Formula, Symmetry, System, Method, Nuclear quadrupole coupling constant (NQCC) of gallium-69 [MHz], Atomic spin population (Voronoi partitioning) [electrons]
wurtzite GaN, P63mc, "O on N's site next to a vacancy of N, charge +1, spin 1/2, about Cs symmetry, nucleus: Ga with 2 N at 1.96 Å and 1 O at 2.10 Å, with the most spin", r2SCAN on HSE06 geometries, 47.4, 0.216